Relaxed structures from a DFT study of interstitial O near the interface of SiO2 on 4H-SiC(11-20)

They can include metastable forms and reference structures, such as a clean host or a free molecule. Learned potentials proposed many of the starting structures, and made any amorphous part.

A periodic cell (C160H8O115Si212, charge -1, net moment 1 μB), relaxed in HSE06:
495
Lattice="10.6618 10.0772 0 -10.6618 10.0772 0 0.455 0.5969 26.1351" pbc="T T T"
C -2.56 12.195 0.546
C 8.097 12.192 0.547
C -4.251 9.524 0.616
C 6.411 9.519 0.623
Si -7.87 10.231 0.641
Si 2.796 10.23 0.637
C -7.861 12.155 0.626
C 2.826 12.153 0.596
Si 4.568 5.184 0.736
C -6.116 7.077 0.666
C 4.544 7.073 0.665
C -0.618 7.224 0.749
Si -4.323 7.624 0.673
Si 6.337 7.62 0.676
Si -2.548 10.29 0.73
Si 8.112 10.287 0.733
Si 4.569 15.266 0.736
Si 1.006 2.637 0.797
C 0.926 4.533 0.804
C -4.329 4.597 0.841
Si -0.746 5.356 0.809
C -9.59 9.514 0.765
C 1.074 9.514 0.761
Si 1.022 12.712 0.773
Si -4.335 12.805 0.783
Si 6.325 12.805 0.789
C 0.933 14.609 0.791
C -4.329 14.675 0.838
Si -0.741 15.431 0.804
C -0.614 17.3 0.754
Si 1.167 7.671 0.907
Si 1.171 17.748 0.904
Si -1.643 12.806 2.15
Si 0.121 0.17 2.238
Si -1.65 2.729 2.156
C -3.394 7.11 2.23
C 7.269 7.107 2.231
Si -1.618 7.773 2.243
C -6.99 9.616 2.206
C 3.672 9.614 2.204
C -1.651 9.659 2.241
C 9.01 9.657 2.243
Si -5.216 10.226 2.168
Si 0.123 10.249 2.231
Si 5.446 10.224 2.171
Si -6.972 12.744 2.206
Si 3.694 12.743 2.195
Si -1.617 17.848 2.245
C 0.106 2.053 2.282
C -1.639 4.621 2.287
C 3.68 4.551 2.255
Si -3.415 5.226 2.326
Si 1.908 5.162 2.305
Si -6.944 7.712 2.258
Si 3.716 7.71 2.257
C -5.207 12.114 2.267
C 0.118 12.133 2.266
C 5.457 12.112 2.271
C 3.682 14.628 2.252
C -1.636 14.697 2.282
Si 1.91 15.238 2.299
Si -3.413 15.301 2.324
C 1.981 7.031 2.384
C 1.984 17.108 2.382
C -4.307 9.616 3.73
C 6.355 9.615 3.73
C 2.792 12.135 3.745
C -2.531 12.165 3.726
C 8.128 12.165 3.732
Si 1.008 2.678 3.808
C -4.315 4.572 3.825
C 1.014 4.56 3.83
Si -0.752 5.213 3.819
Si 4.577 5.199 3.791
C -6.048 7.098 3.779
C -0.746 7.115 3.79
C 4.613 7.098 3.779
Si -4.282 7.732 3.773
Si 1.035 7.719 3.832
Si 6.379 7.731 3.772
C -9.635 9.608 3.771
C 1.026 9.609 3.766
Si -7.862 10.243 3.758
Si 2.799 10.243 3.755
Si -2.537 10.272 3.769
Si 8.124 10.272 3.77
C -7.873 12.135 3.754
Si -4.313 12.758 3.79
Si 1.011 12.756 3.798
Si 6.347 12.758 3.794
C -4.314 14.648 3.822
C 1.017 14.638 3.825
Si -0.75 15.29 3.815
Si 4.577 15.276 3.791
C -0.745 17.191 3.789
Si 1.037 17.795 3.832
Si 0.133 0.166 5.315
C 0.125 2.056 5.334
Si -1.647 2.692 5.301
C -1.643 4.58 5.34
C 3.688 4.572 5.322
Si -3.418 5.208 5.345
Si 1.915 5.202 5.347
C -3.406 7.104 5.313
C 7.257 7.103 5.311
Si -6.959 7.722 5.313
Si -1.636 7.733 5.324
Si 3.701 7.722 5.311
C -6.972 9.611 5.296
C -1.648 9.624 5.305
C 3.689 9.611 5.293
C 9.014 9.624 5.304
Si -5.198 10.243 5.29
Si 0.133 10.245 5.309
Si 5.464 10.243 5.289
C -5.2 12.135 5.319
C 0.127 12.135 5.325
C 5.462 12.135 5.321
Si -6.978 12.759 5.301
Si -1.645 12.769 5.295
Si 3.684 12.759 5.297
C 3.689 14.649 5.322
C -1.642 14.656 5.334
Si -3.417 15.284 5.342
Si 1.916 15.279 5.345
Si -1.635 17.81 5.321
C 1.925 7.097 5.351
C 1.926 17.174 5.35
C -6.071 7.098 6.841
C 4.59 7.099 6.839
Si -4.298 7.726 6.848
Si 6.364 7.726 6.844
C -9.637 9.613 6.85
C -4.308 9.614 6.832
C 1.023 9.614 6.841
C 6.354 9.615 6.83
Si -7.861 10.242 6.84
Si -2.533 10.249 6.847
Si 2.8 10.243 6.837
Si 8.129 10.249 6.844
C -7.867 12.137 6.836
C -2.536 12.142 6.833
C 2.796 12.137 6.833
C 8.126 12.143 6.841
Si 1.018 2.684 6.868
C -4.306 4.575 6.871
C 1.024 4.572 6.874
Si -0.749 5.209 6.868
Si 4.582 5.204 6.857
C -0.743 7.106 6.857
Si 1.033 7.726 6.871
Si -4.312 12.762 6.857
Si 1.019 12.762 6.862
Si 6.35 12.763 6.86
C -4.306 14.651 6.867
C 1.026 14.651 6.872
Si -0.747 15.286 6.862
Si 4.582 15.281 6.859
C -0.741 17.182 6.851
Si 1.034 17.802 6.871
C 0.127 2.062 8.404
Si -1.647 2.69 8.388
C -1.637 4.578 8.395
C 3.694 4.571 8.389
Si -3.412 5.208 8.4
Si 1.92 5.204 8.405
C -3.405 7.102 8.38
C 1.926 7.099 8.393
C 7.259 7.102 8.374
Si -6.96 7.722 8.376
Si -1.631 7.729 8.395
Si 3.701 7.722 8.373
C -6.972 9.61 8.374
C -1.645 9.617 8.384
C 3.69 9.611 8.371
C 9.02 9.618 8.376
Si -5.197 10.244 8.38
Si 0.131 10.248 8.379
Si 5.464 10.244 8.375
C -5.202 12.138 8.39
C 0.128 12.141 8.395
C 5.461 12.139 8.393
Si -6.979 12.759 8.376
Si -1.647 12.765 8.379
Si 3.684 12.76 8.377
C 3.695 14.648 8.39
C -1.636 14.654 8.385
Si -3.41 15.283 8.396
Si 1.921 15.281 8.408
C 1.928 17.177 8.395
Si -1.63 17.805 8.385
Si 0.133 20.323 8.39
Si 1.015 2.685 9.947
C -4.297 4.576 9.934
C 1.032 4.57 9.936
Si -0.74 5.209 9.927
Si 4.592 5.2 9.924
C -6.061 7.095 9.894
C -0.732 7.105 9.926
C 4.603 7.094 9.888
Si -4.287 7.726 9.916
Si 1.04 7.727 9.928
Si 6.377 7.725 9.91
C -9.642 9.618 9.925
C -4.31 9.615 9.916
C 1.018 9.617 9.904
C 6.358 9.616 9.906
Si -7.865 10.239 9.915
Si -2.536 10.249 9.927
Si 2.796 10.24 9.913
Si 8.13 10.248 9.914
C -7.874 12.132 9.898
C -2.541 12.142 9.908
C 2.79 12.132 9.899
C 8.122 12.144 9.923
Si -4.315 12.762 9.935
Si 1.015 12.763 9.943
Si 6.346 12.765 9.938
C -4.296 14.651 9.928
C 1.035 14.65 9.941
Si -0.738 15.285 9.916
Si 4.588 15.278 9.928
C -0.729 17.181 9.909
Si 1.041 17.801 9.929
C -3.369 7.105 11.44
C 1.945 7.083 11.44
C 7.296 7.105 11.429
Si -6.95 7.709 11.423
Si 3.716 7.707 11.418
C -6.975 9.6 11.447
C 3.704 9.599 11.437
C 9.013 9.623 11.443
Si 0.112 10.265 11.447
Si 5.459 10.251 11.444
Si -6.989 12.752 11.428
Si -1.658 12.771 11.446
Si 3.667 12.753 11.435
C -1.618 14.659 11.436
C 0.112 2.078 11.503
Si -1.656 2.692 11.463
C -1.621 4.583 11.457
C 3.704 4.555 11.455
Si -3.399 5.209 11.466
Si 1.939 5.197 11.467
Si -1.599 7.741 11.473
C -1.652 9.625 11.468
Si -5.208 10.251 11.457
C -5.218 12.142 11.471
C 5.447 12.143 11.475
C 0.109 12.151 11.481
C 3.701 14.635 11.459
Si -3.393 15.283 11.459
Si 1.931 15.273 11.49
C 1.939 17.173 11.451
Si -1.597 17.812 11.452
Si 0.124 20.335 11.466
C 1.122 9.537 12.791
C -5.996 7.036 12.884
C 4.677 7.028 12.871
Si -4.263 7.747 12.95
Si 6.404 7.739 12.941
C -7.924 12.111 12.902
C 2.73 12.107 12.91
C -4.277 4.57 13.014
C 1.085 4.614 13.036
Si -0.707 5.239 12.975
Si 4.612 5.152 12.998
C -0.699 7.13 13.025
Si 1.094 7.714 13.007
C -4.337 9.635 12.986
C 6.313 9.63 12.976
Si -7.893 10.233 12.977
Si 2.799 10.236 12.984
Si 8.093 10.219 12.983
Si -2.546 10.256 13.02
C -2.579 12.141 12.953
C 8.087 12.121 12.991
Si -4.323 12.764 13.027
Si 6.332 12.763 13.033
C -4.275 14.648 13.006
Si 4.603 15.236 13.002
Si -0.698 15.317 12.955
C -0.691 17.198 12.981
Si 1.082 17.826 12.996
C 1.005 19.702 12.992
Si 1.021 2.719 13.053
Si 0.982 12.749 13.061
C 1.081 14.674 13.059
Si -1.679 2.73 14.436
Si -6.799 7.688 14.372
Si 3.893 7.669 14.365
Si -7.08 12.664 14.426
Si 3.56 12.68 14.428
Si -1.71 12.878 14.403
C -1.616 14.734 14.43
C -1.622 4.608 14.472
Si -3.369 5.309 14.489
C -3.389 7.168 14.495
C 2.132 7.159 14.488
C 7.27 7.169 14.488
C -6.944 9.529 14.467
C 3.726 9.512 14.482
C 8.998 9.543 14.456
Si 10.7 10.214 14.495
Si -3.356 15.386 14.482
C 2.09 17.302 14.499
Si -1.617 17.75 14.532
C 0.065 2.036 14.581
C 3.74 4.484 14.586
Si 2.014 5.302 14.578
Si -1.626 7.747 14.561
C -1.788 9.607 14.6
Si -5.219 10.222 14.566
Si 5.45 10.222 14.568
C -5.295 12.114 14.555
C 5.351 12.12 14.556
C 0.021 12.171 14.595
C 3.729 14.579 14.582
Si 1.991 15.418 14.605
H -2.601 9.797 15.311
H 8.508 9.922 15.36
Si -0.399 10.506 15.427
O 0.579 9.236 15.596
H -7.785 12.146 15.613
H 2.871 12.169 15.63
O -5.914 7.248 15.71
O 4.776 7.261 15.71
O -4.226 5.012 15.847
O 0.966 5.062 15.798
O 3.076 9.444 15.793
O -7.596 9.482 15.774
O -4.517 9.451 15.842
O 6.208 9.472 15.819
O -2.381 12.547 15.844
O 5.481 12.771 15.849
O 0.2 12.993 15.775
O -4.224 15.085 15.83
O -0.964 16.962 15.837
O 0.572 19.549 15.845
Si -0.64 5.315 15.902
O -0.978 6.912 15.867
Si 1.837 8.33 15.903
O -5.209 12.75 15.858
Si -0.616 15.316 15.926
O 1.022 15.297 15.882
Si 1.792 18.489 15.939
O 0.348 2.433 15.967
Si -4.385 7.807 15.959
Si 6.306 7.825 15.956
O 8.47 12.416 15.961
Si -5.648 14.344 15.988
Si 4.993 14.358 15.976
Si -0.956 2.809 16.928
O -0.668 11.061 16.917
Si -1.134 12.73 16.963
O -1.038 4.424 17.207
O -1.08 14.46 17.195
O 1.697 7.57 17.31
O 1.686 17.732 17.347
O -3.744 7.473 17.414
O 6.913 7.511 17.431
O 4.374 14.668 17.421
O 4.437 4.577 17.452
O -0.946 2.084 18.336
O -1.724 12.584 18.483
Si 1.745 7.745 18.909
Si -3.502 8.103 18.898
Si 7.137 8.124 18.922
Si 1.712 17.895 18.945
O -2.063 8.838 18.953
O 8.579 8.869 18.997
Si -6.077 14.303 19.012
Si 4.54 14.347 18.984
O -4.809 9.027 19.147
O 3.311 8.026 19.201
O 5.838 9.066 19.18
O -7.378 8.054 19.257
O 0.626 8.837 19.315
O -6.822 12.924 19.301
O 4.054 12.858 19.285
O 0.602 19.013 19.34
O -4.533 14.169 19.438
O 6.092 14.446 19.398
O 3.651 10.425 19.633
O -6.899 10.451 19.592
O 1.451 6.404 19.78
O 1.372 16.583 19.837
Si -1.338 2.139 19.897
O 3.853 5.344 19.902
Si -6.252 9.026 19.859
Si 4.375 9.03 19.86
Si -0.818 9.244 19.922
O 3.676 15.359 19.868
Si -1.52 12.256 20.001
Si -0.847 19.302 20.001
O -3.47 7.059 20.123
O 7.165 7.061 20.132
O 7.778 12.588 20.11
O -0.891 10.803 20.239
Si 3.296 11.836 20.248
O 1.722 12.149 20.247
O 1.669 1.878 20.314
Si -7.393 11.791 20.259
O 9.644 10.756 20.451
O -0.475 3.211 20.74
O -2.973 12.389 20.708
Si 6.875 13.798 20.654
Si 2.524 5.67 20.757
O -0.538 13.289 20.776
Si -3.857 13.718 20.84
Si 2.428 15.795 20.786
Si 1.003 2.955 21.317
O 1.828 4.341 21.34
Si 0.952 13.09 21.308
O -2.925 4.88 21.356
O -0.934 8.545 21.376
O -6.07 8.671 21.425
O 4.535 8.669 21.425
O 1.682 14.528 21.428
O -2.986 14.95 21.389
O -0.923 18.522 21.405
Si -3.476 6.374 21.581
Si -3.51 16.449 21.593
O -6.949 11.806 21.809
O 3.733 11.868 21.802
O 5.839 13.305 21.767
O -5.014 13.46 21.921
O 3.008 6.592 22.005
O 3.032 16.694 22
O -4.987 6.398 22.176
O 5.649 6.416 22.189
Si -6.254 7.384 22.383
Si 4.374 7.383 22.387
O -2.515 7.048 22.688
Si -5.727 12.279 22.729
Si 5.007 12.286 22.676
O -2.553 17.109 22.716
O 1.013 2.334 22.82
Si -1.661 8.411 22.797
O 1.016 12.402 22.79
Si -1.67 18.45 22.824
O -4.755 11.042 23.009
O 5.899 11.002 23.018
O -2.679 9.603 23.158
O 7.997 9.595 23.157
O -6.279 7.895 23.914
O 4.357 7.894 23.915
Si 7.191 10.745 23.95
Si -3.471 10.765 23.943
O -0.528 8.312 23.96
O -2.571 12.11 23.977
O 8.072 12.107 23.967
O 4.537 12.986 24.043
O -0.535 18.364 23.983
O -0.634 3.777 24.083
O -6.239 12.863 24.128
O -0.613 13.858 24.084
Si 0.847 3.154 24.196
Si 0.865 13.216 24.172
O 2.198 4.055 24.391
O 2.229 14.102 24.367
O -3.074 4.563 24.469
O -3.064 14.637 24.47
Si -2.026 3.306 24.781
Si -2.006 13.388 24.782
Si 3.644 13.74 25.136
Si 3.6 3.66 25.175
Si -6.709 8.349 25.39
Si 3.945 8.346 25.393
Si -0.36 8.982 25.413
O -4.182 10.479 25.402
O 6.48 10.471 25.408
Si -0.363 19.056 25.424
Si -2.896 5.791 25.538
O -3.218 7.407 25.484
O 7.444 7.409 25.486
O -6.798 9.985 25.506
O 3.865 9.982 25.503
Si -2.894 15.868 25.534
O 4.323 5.072 25.556
O 0.968 9.951 25.553
O -1.511 10.112 25.552
O 9.145 10.111 25.551
O 0.772 12.527 25.641
O 4.323 15.164 25.554
O 0.961 20.032 25.558
O 0.755 2.459 25.659
O -1.289 5.645 25.711
O 2.462 7.739 25.728
H -4.649 12.971 25.749
O -1.287 15.726 25.708
O 2.466 17.822 25.721
H 6.011 12.968 25.755
H 1.904 5.526 26.067
H 1.911 15.605 26.055

A periodic cell (C160H8O115Si212, charge -2), relaxed in HSE06:
495
Lattice="10.6618 10.0772 0 -10.6618 10.0772 0 0.455 0.5969 26.1351" pbc="T T T"
C -2.56 12.195 0.545
C 8.097 12.192 0.547
C -4.249 9.522 0.616
C 6.411 9.518 0.623
Si -7.87 10.23 0.642
Si 2.797 10.228 0.637
C -7.861 12.154 0.627
C 2.826 12.152 0.595
Si 4.568 5.182 0.738
C -6.115 7.077 0.665
C 4.545 7.071 0.668
C -0.618 7.224 0.745
Si -4.322 7.622 0.673
Si 6.338 7.619 0.678
Si -2.547 10.289 0.73
Si 8.112 10.286 0.735
Si 4.569 15.265 0.737
Si 1.006 2.636 0.799
C 0.927 4.532 0.804
C -4.329 4.596 0.84
Si -0.745 5.355 0.809
C -9.59 9.514 0.765
C 1.075 9.514 0.759
Si 1.021 12.711 0.772
Si -4.335 12.804 0.784
Si 6.325 12.804 0.789
C 0.933 14.608 0.79
C -4.329 14.674 0.838
Si -0.741 15.43 0.805
C -0.614 17.299 0.754
Si 1.167 7.671 0.907
Si 1.171 17.748 0.905
Si 0.121 0.169 2.239
Si -1.65 2.729 2.158
C -3.393 7.109 2.229
C 7.269 7.106 2.231
Si -1.618 7.773 2.243
C -6.99 9.615 2.205
C 3.672 9.614 2.203
C -1.65 9.659 2.24
C 9.011 9.657 2.242
Si -5.215 10.225 2.17
Si 0.123 10.248 2.232
Si 5.446 10.223 2.172
Si -6.972 12.743 2.208
Si 3.694 12.742 2.196
Si -1.643 12.805 2.151
Si -1.617 17.847 2.247
C 0.106 2.053 2.283
C 3.68 4.55 2.255
C -1.639 4.621 2.286
Si -3.415 5.226 2.328
Si 1.908 5.162 2.307
Si -6.944 7.711 2.259
Si 3.716 7.71 2.26
C -5.207 12.113 2.267
C 0.118 12.132 2.264
C 5.457 12.111 2.27
C 3.683 14.627 2.251
C -1.636 14.697 2.282
Si 1.91 15.237 2.3
Si -3.413 15.3 2.326
C 1.981 7.031 2.384
C 1.984 17.107 2.381
C -4.307 9.616 3.729
C 6.355 9.615 3.729
C 2.791 12.135 3.744
C -2.531 12.164 3.725
C 8.128 12.164 3.731
Si 1.008 2.678 3.81
C -4.315 4.571 3.824
C 1.014 4.56 3.83
Si -0.752 5.214 3.821
Si 4.577 5.198 3.794
C -6.048 7.098 3.778
C -0.747 7.115 3.788
C 4.613 7.097 3.779
Si -4.282 7.732 3.774
Si 1.035 7.72 3.834
Si 6.379 7.73 3.774
C -9.635 9.607 3.771
C 1.026 9.609 3.764
Si -7.862 10.242 3.76
Si 2.799 10.242 3.756
Si -2.536 10.271 3.77
Si 8.124 10.271 3.771
C -7.873 12.134 3.754
Si -4.313 12.757 3.792
Si 1.011 12.755 3.799
Si 6.347 12.758 3.795
C -4.314 14.647 3.822
C 1.017 14.637 3.824
Si -0.75 15.289 3.817
Si 4.577 15.275 3.792
C -0.745 17.191 3.788
Si 1.037 17.795 3.833
Si 0.133 0.166 5.317
C 0.125 2.056 5.333
Si -1.647 2.693 5.303
C -1.643 4.58 5.338
C 3.687 4.572 5.322
Si -3.419 5.208 5.346
Si 1.914 5.202 5.349
C -3.406 7.104 5.312
C 1.924 7.097 5.35
C 7.257 7.103 5.311
Si -6.959 7.722 5.314
Si -1.636 7.734 5.326
Si 3.701 7.722 5.314
C -6.972 9.611 5.295
C -1.649 9.624 5.304
C 3.689 9.611 5.291
C 9.015 9.624 5.303
Si -5.197 10.243 5.293
Si 0.133 10.244 5.311
Si 5.463 10.242 5.291
C -5.2 12.135 5.318
C 0.127 12.135 5.323
C 5.461 12.135 5.32
Si -6.978 12.759 5.303
Si -1.646 12.768 5.298
Si 3.683 12.758 5.299
C 3.688 14.649 5.321
C -1.642 14.656 5.333
Si -3.418 15.283 5.344
Si 1.915 15.278 5.347
C 1.926 17.174 5.349
Si -1.635 17.809 5.323
C -6.071 7.098 6.84
C 4.59 7.098 6.838
Si -4.298 7.727 6.85
Si 6.363 7.726 6.847
C -9.637 9.613 6.849
C -4.308 9.615 6.832
C 1.021 9.615 6.838
C 6.354 9.615 6.828
Si -7.86 10.243 6.843
Si 2.798 10.242 6.84
Si 8.129 10.249 6.845
C -7.867 12.137 6.835
C -2.536 12.142 6.832
C 2.795 12.137 6.831
C 8.125 12.143 6.839
C -0.742 17.182 6.849
Si 1.018 2.685 6.87
C -4.307 4.575 6.869
C 1.024 4.572 6.873
Si -0.749 5.211 6.871
Si 4.582 5.205 6.861
C -0.744 7.106 6.855
Si 1.033 7.728 6.875
Si -2.532 10.248 6.851
Si -4.311 12.762 6.86
Si 1.017 12.76 6.866
Si 6.348 12.763 6.862
C -4.307 14.651 6.866
C 1.026 14.65 6.872
Si -0.748 15.285 6.865
Si 4.581 15.281 6.861
Si 1.034 17.802 6.873
C 0.126 2.062 8.403
Si -1.647 2.691 8.389
C -1.638 4.579 8.393
C 3.692 4.571 8.388
Si -3.412 5.209 8.402
Si 1.918 5.208 8.408
C -3.405 7.103 8.378
C 1.924 7.101 8.393
C 7.258 7.102 8.373
Si -6.96 7.722 8.378
Si -1.63 7.731 8.399
Si 3.699 7.724 8.377
C -6.971 9.611 8.374
C -1.645 9.618 8.383
C 3.689 9.611 8.367
C 9.021 9.618 8.374
Si -5.195 10.244 8.384
Si 0.135 10.246 8.391
Si 5.461 10.243 8.377
C -5.202 12.138 8.39
C 0.128 12.141 8.394
C 5.46 12.139 8.39
Si -6.978 12.761 8.379
Si -1.645 12.763 8.383
Si 3.68 12.758 8.38
C 3.694 14.648 8.388
C -1.637 14.654 8.383
Si -3.41 15.284 8.399
Si 1.919 15.28 8.411
C 1.927 17.177 8.394
Si -1.631 17.805 8.387
Si 0.133 20.324 8.392
Si 1.015 2.689 9.949
C -4.298 4.576 9.932
C 1.031 4.571 9.935
Si -0.74 5.214 9.928
Si 4.59 5.204 9.927
C -6.061 7.095 9.892
C -0.733 7.106 9.925
C 4.601 7.095 9.888
Si -4.286 7.728 9.918
Si 1.042 7.738 9.937
Si 6.372 7.727 9.911
C -9.642 9.619 9.925
C -4.307 9.617 9.916
C 1.012 9.623 9.904
C 6.359 9.617 9.904
Si -7.863 10.241 9.918
Si -2.525 10.247 9.938
Si 2.788 10.234 9.92
Si 8.127 10.248 9.914
C -7.875 12.132 9.897
C -2.54 12.141 9.907
C 2.789 12.131 9.896
C 8.121 12.144 9.92
Si -4.312 12.762 9.938
Si 6.343 12.764 9.939
C 1.034 14.65 9.94
C -4.297 14.652 9.927
Si -0.739 15.283 9.918
Si 4.587 15.278 9.93
C -0.73 17.181 9.907
Si 1.04 17.801 9.93
Si 1.012 12.755 9.953
C -3.37 7.106 11.437
C 1.939 7.086 11.444
C 7.293 7.105 11.428
Si -6.95 7.71 11.423
Si 3.704 7.717 11.418
C -6.972 9.601 11.448
C 3.703 9.603 11.434
C 9.011 9.624 11.44
Si 5.445 10.248 11.443
Si 3.659 12.748 11.438
Si -6.989 12.757 11.429
Si -1.649 12.764 11.449
C -1.619 14.658 11.434
C 1.939 17.174 11.449
C 0.111 2.079 11.501
Si -1.658 2.695 11.462
C -1.623 4.583 11.454
C 3.701 4.557 11.454
Si -3.399 5.212 11.465
Si 1.936 5.213 11.469
Si -1.597 7.748 11.477
C -1.645 9.625 11.47
Si 0.152 10.238 11.517
Si -5.202 10.253 11.461
C -5.219 12.143 11.472
C 0.112 12.149 11.485
C 5.445 12.143 11.471
C 3.7 14.635 11.456
Si -3.393 15.283 11.46
Si 1.929 15.271 11.493
Si -1.601 17.813 11.451
Si 0.122 20.337 11.466
C -5.996 7.037 12.882
C 4.668 7.032 12.873
Si 6.393 7.741 12.941
Si -4.261 7.75 12.948
C 1.039 9.601 12.934
C -7.926 12.114 12.9
C 2.725 12.103 12.902
C -4.279 4.57 13.011
C 1.082 4.616 13.032
Si 4.608 5.158 12.997
Si -0.704 5.25 12.97
C -0.701 7.13 13.019
Si 1.082 7.807 12.999
C -4.329 9.639 12.99
C 6.309 9.631 12.972
Si -7.892 10.236 12.976
Si 2.72 10.209 12.973
Si 8.087 10.219 12.98
Si -2.524 10.253 13.029
C -2.58 12.14 12.952
C 8.084 12.12 12.988
Si -4.32 12.766 13.028
Si 6.327 12.762 13.029
C -4.279 14.65 13.004
Si 4.601 15.235 13
Si -0.698 15.318 12.952
C -0.692 17.201 12.976
Si 1.08 17.827 12.993
C 1.005 19.703 12.99
Si 1.02 2.726 13.051
Si 0.98 12.737 13.072
C 1.08 14.676 13.061
Si -1.682 2.731 14.43
Si -6.799 7.691 14.368
Si 3.872 7.681 14.364
Si -7.084 12.673 14.424
Si 3.552 12.671 14.415
Si -1.713 12.88 14.402
C -1.62 14.741 14.422
C -1.625 4.607 14.466
Si -3.368 5.313 14.485
C -3.387 7.172 14.492
C 2.109 7.177 14.486
C 7.265 7.173 14.486
C -6.942 9.532 14.465
C 3.711 9.519 14.46
C 8.996 9.543 14.452
Si 10.697 10.215 14.49
Si -3.358 15.39 14.48
C 2.09 17.306 14.495
Si -1.62 17.75 14.529
C 0.063 2.036 14.576
C 3.731 4.493 14.584
Si 2.002 5.324 14.569
Si -1.616 7.752 14.555
C -1.764 9.609 14.614
Si -5.215 10.226 14.565
Si 5.43 10.221 14.557
C -5.3 12.119 14.555
C 5.346 12.121 14.55
C 0.021 12.192 14.62
C 3.727 14.578 14.578
Si 1.988 15.419 14.604
H -2.564 9.792 15.341
H 8.504 9.922 15.354
Si -0.356 10.505 15.434
H -7.793 12.151 15.608
H 2.868 12.177 15.628
O -5.915 7.251 15.707
O 4.766 7.271 15.709
O -4.229 5.014 15.842
O 0.96 5.055 15.791
O -7.597 9.486 15.771
O -4.521 9.454 15.844
O 3.033 9.468 15.758
O 6.198 9.48 15.813
O -2.424 12.589 15.833
O 5.486 12.771 15.844
O 0.153 13.049 15.782
O -4.231 15.093 15.827
O -0.962 16.964 15.83
O 0.571 19.553 15.842
Si -0.643 5.313 15.894
O -0.987 6.904 15.865
Si -4.385 7.809 15.95
Si 6.294 7.834 15.947
Si 1.819 8.332 15.918
O 0.522 9.225 15.894
O -5.224 12.758 15.859
Si -0.616 15.31 15.921
O 1.026 15.314 15.889
Si 1.791 18.492 15.931
O 0.347 2.427 15.965
O 8.469 12.414 15.958
Si -5.655 14.354 15.981
Si 4.992 14.354 15.965
Si -0.956 2.809 16.921
O -0.715 11.114 16.907
Si -1.18 12.756 16.957
O -1.04 4.422 17.203
O -1.109 14.491 17.204
O 1.794 7.5 17.309
O 1.69 17.741 17.345
O -3.753 7.471 17.411
O 6.904 7.523 17.427
O 4.378 14.662 17.418
O 4.445 4.582 17.456
O -0.943 2.085 18.333
O -1.786 12.619 18.482
Si 1.769 7.713 18.897
Si -3.5 8.102 18.887
Si 7.138 8.123 18.917
O -2.058 8.828 18.944
Si 1.718 17.895 18.94
O 8.584 8.865 18.999
Si -6.068 14.292 19.009
Si 4.547 14.34 18.977
O -4.803 9.031 19.149
O 3.324 8.008 19.244
O 5.847 9.069 19.199
O -7.371 8.045 19.258
O 0.635 8.801 19.285
O 4.077 12.845 19.283
O -6.825 12.917 19.291
O 0.609 19.013 19.344
O -4.526 14.139 19.441
O 6.096 14.451 19.401
O -6.903 10.443 19.592
O 3.652 10.416 19.648
O 1.466 6.382 19.785
O 1.377 16.583 19.834
Si -1.332 2.141 19.892
O 3.873 5.326 19.92
Si -6.247 9.023 19.856
Si 4.384 9.026 19.879
Si -0.8 9.24 19.889
O 3.674 15.341 19.866
Si -1.522 12.254 19.98
Si -0.843 19.303 19.998
O -3.472 7.058 20.115
O 7.169 7.053 20.125
O 7.785 12.592 20.113
O -0.865 10.806 20.178
Si 3.307 11.835 20.248
O 1.736 12.158 20.244
O 1.671 1.872 20.318
Si -7.391 11.787 20.254
O 9.647 10.757 20.447
O -0.468 3.21 20.74
O -2.958 12.371 20.733
Si 6.882 13.803 20.654
Si 2.541 5.659 20.763
O -0.533 13.283 20.758
Si -3.845 13.703 20.845
Si 2.431 15.792 20.782
Si 1.009 2.951 21.32
Si 0.952 13.092 21.299
O 1.842 4.33 21.353
O -2.917 4.884 21.355
O -0.919 8.574 21.363
O -6.066 8.67 21.424
O 4.552 8.672 21.447
O 1.674 14.533 21.431
O -2.979 14.942 21.384
O -0.917 18.527 21.406
Si -3.467 6.38 21.574
Si -3.502 16.442 21.585
O -6.941 11.807 21.803
O 3.739 11.875 21.803
O 5.849 13.31 21.772
O -5 13.456 21.932
O 3.022 6.584 22.012
O 3.042 16.687 21.995
O -4.974 6.404 22.181
O 5.66 6.41 22.191
Si -6.248 7.383 22.382
Si 4.386 7.377 22.394
O -2.497 7.059 22.669
Si -5.724 12.276 22.73
Si 5.014 12.291 22.676
O -2.544 17.105 22.708
O 1.014 2.328 22.823
Si -1.647 8.425 22.78
O 1.013 12.404 22.784
Si -1.668 18.448 22.822
O -4.757 11.036 23.013
O 5.904 11.006 23.018
O -2.673 9.608 23.152
O 7.997 9.59 23.158
O -6.281 7.894 23.913
O 4.367 7.883 23.924
Si -3.469 10.764 23.942
O -0.52 8.321 23.951
Si 7.194 10.743 23.95
O -2.573 12.111 23.978
O 8.076 12.105 23.968
O 4.541 12.988 24.044
O -0.535 18.363 23.983
O -0.633 3.777 24.083
O -6.243 12.859 24.128
O -0.613 13.858 24.083
Si 0.848 3.151 24.197
Si 0.866 13.216 24.167
O 2.199 4.054 24.392
O 2.231 14.1 24.363
O -3.072 4.562 24.468
O -3.064 14.638 24.47
Si -2.024 3.305 24.783
Si -2.006 13.389 24.782
Si 3.644 13.74 25.136
Si 3.601 3.658 25.176
Si -6.709 8.348 25.39
Si 3.948 8.343 25.397
Si -0.358 8.983 25.408
O -4.18 10.475 25.4
O 6.481 10.47 25.407
Si -0.364 19.055 25.424
Si -2.895 5.789 25.538
O -3.219 7.406 25.482
O 7.443 7.408 25.486
O -6.798 9.984 25.506
O 3.866 9.979 25.502
O -1.51 10.112 25.55
Si -2.895 15.868 25.536
O 4.324 5.069 25.556
O 0.969 9.952 25.55
O 9.145 10.11 25.551
O 0.773 12.527 25.637
O 4.322 15.165 25.554
O 0.96 20.032 25.557
O 0.755 2.458 25.66
O -1.288 5.644 25.711
O 2.463 7.738 25.727
H -4.648 12.97 25.749
O -1.287 15.726 25.708
O 2.466 17.822 25.721
H 6.013 12.968 25.755
H 1.904 5.525 26.067
H 1.911 15.605 26.054
